r2SCAN+rVV10 run on dimorphite (As4S3) (Pnma), (031) surface finished: surface energy per unit area = 0.17 J/m2
r²SCAN run on ScNiC2 (P4/nmm), (110) surface, no spin finished: surface energy per unit area = 1.39 J/m2
r2SCAN+rVV10 run on AgZn2InTe4 (I-42m), (101) surface finished: surface energy per unit area = 0.48 J/m2
r2SCAN+rVV10 run on ZrTi2O (zirconium titanium oxide) (Cmmm, #65), (010) surface finished: surface energy per unit area = 2.61 J/m2
r²SCAN run on CaAgGe (calcium silver germanide) (P-62m, #189), (11-22) surface finished: surface energy per unit area = 0.94 J/m2
r2SCAN+rVV10 run on Mg3Hg12TiS16 (I-43m), (301) surface (remark: perhaps lowered by a distortion) finished: surface energy per unit area = 0.41 J/m2
r2SCAN+rVV10 run on Ba3Sn2 intermetallic (P4/mbm, #127), (211) surface finished: surface energy per unit area = 0.60 J/m2
r²SCAN run on fcc ruthenium monohydride, (100) surface finished: surface energy per unit area = 1.85 J/m2
r²SCAN run on WSi (P213), (201) surface finished: surface energy per unit area = 2.57 J/m2
r2SCAN+U run on MgNiGe2O6 (R3, #146), (10-17) surface finished: surface energy per unit area = 1.34 J/m2
r²SCAN run on TiMoGe (titanium molybdenum germanide) (Pnma, #62), (001) surface finished: surface energy per unit area = 2.25 J/m2
r2SCAN+rVV10 run on PaAg2 intermetallic (P6/mmm, #191), (0001) surface finished: surface energy per unit area = 1.83 J/m2
r²SCAN run on CdSiN2 (Pmc2_1, #26), (010) surface finished: surface energy per unit area = 1.25 J/m2
r²SCAN run on InAsTe3 (P2_1/c, #14), (100) surface finished: surface energy per unit area = 0.04 J/m2
r²SCAN run on Zr3Te (I-4), (001) surface finished: surface energy per unit area = 1.28 J/m2
r²SCAN run on Li13Ni9O22 (lithium nickel oxide) (P-1, #2), (01-1) surface finished: surface energy per unit area = 1.24 J/m2
r2SCAN+rVV10 run on LiCaSnN (I4mm), (001) surface finished: surface energy per unit area = 0.80 J/m2
r2SCAN+rVV10 run on Ba4InI3 (Pm-3m), (110) surface finished: surface energy per unit area = 0.50 J/m2
r²SCAN run on RbNa2SbSe4 (I-42m, #121), (110) surface finished: surface energy per unit area = 0.27 J/m2
r²SCAN run on Nb2MoO8 (P1), (01-1) surface (remark: perhaps lowered by a distortion) finished: surface energy per unit area = 0.82 J/m2
r²SCAN run on melilite-type Na2ZnV2O7, (001) surface finished: surface energy per unit area = 0.29 J/m2
r²SCAN run on VFe3Si2 (P-3m1), (10-14) surface finished: surface energy per unit area = 2.12 J/m2
r2SCAN+rVV10 run on potassium wolframate (K2WO4) (C2/m, #12), (11-1) surface finished: surface energy per unit area = 0.37 J/m2
r²SCAN run on CaY2Ge4O12 (P4/nbm), (310) surface (remark: perhaps lowered by a distortion) finished: surface energy per unit area = 1.15 J/m2
r²SCAN run on Zr5Sn3Se (zirconium tin selenide) (P6_3/mcm, #193), (0001) surface finished: surface energy per unit area = 1.43 J/m2
r²SCAN run on β-VTeO4, (110) surface finished: surface energy per unit area = 0.48 J/m2
PBEsol run on Ni31Si12 (P321), (0001) surface, no spin finished: surface energy per unit area = 2.26 J/m2
r²SCAN run on wolframite-type NiMoO4 (P2/c), (120) surface finished: surface energy per unit area = 0.89 J/m2
r²SCAN run on LaMoN3 (C2/c), (22-1) surface finished: surface energy per unit area = 1.09 J/m2
PBEsol run on Ta3Ge2 (tantalum germanide) (P4/mbm, #127), (111) surface finished: surface energy per unit area = 1.93 J/m2
r²SCAN run on Au8Sn3 intermetallic (R-3c, #167), (01-12) surface (remark: perhaps lowered by a distortion) finished: surface energy per unit area = 0.40 J/m2
r2SCAN+rVV10 run on Ag2SnSe3 (silver tin selenide) (Cc, #9), (110) surface (remark: may be polar) finished: surface energy per unit area = 0.47 J/m2